Simulation summary

Compound & Symmetry & Method & Result \\
\hline
orthorhombic LiMgN & - & r2SCAN meta-GGA & bulk modulus 104 GPa \\
Zr₂FeRh & #123 & r2SCAN meta-GGA & permittivity at 633 nm (ε1) 0.81; permittivity at 633 nm (ε2) 18 \\